DFT results

Q: What does PBEsol give for the (001) surface of BaRhIn2 (Cmcm) (8.0 Å film)?
A: The surface energy is 0.9 J/m².

Task: estimate the PET-MAD-S 1.6 (machine-learned potential) result for monoclinic indium sulfide (In5S7) (C2/m).
Answer: volume 23 Å³ per atom